{"compound": "Pt₄TiSi₃", "space_group": "Pm, #6", "system": "-1.6% (010) biaxial strain", "method": "DFT-PBEsol", "longest distance from Pt to its first shell of neighbours [Å]": 2.945, "strain normal to the (010) plane [%]": 2.519}
{"compound": "PtNi3GeSi3", "space_group": "Pm", "system": "at 6 GPa", "method": "DFT-PBEsol", "longest distance from Pt to its first shell of neighbours [Å]": 2.772, "change in volume [%]": -3.100}
{"compound": "PtPd₂NiSi₄", "space_group": "Pm, #6", "system": "+0.8% (100) biaxial strain", "method": "DFT-PBE", "longest distance from Pt to its first shell of neighbours [Å]": 2.940, "strain normal to the (100) plane [%]": -0.597}
{"compound": "PtNiGeSi", "space_group": "Pm", "system": "at 2.5 GPa", "method": "DFT-PBEsol", "longest distance from Pt to its first shell of neighbours [Å]": 2.902, "change in volume [%]": -1.358}
{"compound": "orthorhombic PtSi", "space_group": "Pnma", "system": "-2% biaxial strain in the (001) plane", "method": "DFT-PBEsol", "longest distance from Pt to its first shell of neighbours [Å]": 2.906, "strain normal to the (001) plane [%]": 2.048}
{"compound": "PtNiSi₂", "space_group": "Pmn2₁, #31", "system": "+1.6% (100) biaxial strain", "method": "DFT-PBE", "longest distance from Pt to its first shell of neighbours [Å]": 2.855, "strain normal to the (100) plane [%]": -2.083}
{"compound": "Pt₅PdGe₂Si", "space_group": "Amm2, #38", "system": "under uniaxial strain of +1.5% in the [010] direction", "method": "DFT-r2SCAN", "longest distance from Pt to its first shell of neighbours [Å]": 2.967, "mean transverse strain [%]": -0.628}
{"compound": "Ir₂PtNiSi₄", "space_group": "Pm, #6", "system": "under uniaxial strain of +4.5% in the [001] direction", "method": "DFT-PBE", "longest distance from Pt to its first shell of neighbours [Å]": 3.063, "mean transverse strain [%]": -1.501}
{"compound": "Pt₂Pd₂GeSi₃", "space_group": "Pm, #6", "system": "under uniaxial strain of +1.5% in the [001] direction", "method": "DFT-r2SCAN", "longest distance from Pt to its first shell of neighbours [Å]": 3.030, "mean transverse strain [%]": -0.511}
{"compound": "Pt₃Zn₃AlSn", "space_group": "Amm2, #38", "system": "P = 6 GPa", "method": "DFT-PBE", "longest distance from Pt to its first shell of neighbours [Å]": 3.019, "change in volume [%]": -4.072}
{"compound": "TiPt3Si4", "space_group": "Pm", "system": "+3% biaxial strain in the (001) plane", "method": "DFT-PBE", "longest distance from Pt to its first shell of neighbours [Å]": 3.028, "strain normal to the (001) plane [%]": -3.067}
{"compound": "Fe2PtPdNi8", "space_group": "Pm", "system": "-3% uniaxial strain along [001]", "method": "DFT-PBE", "longest distance from Pt to its first shell of neighbours [Å]": 2.697, "mean transverse strain [%]": 1.140}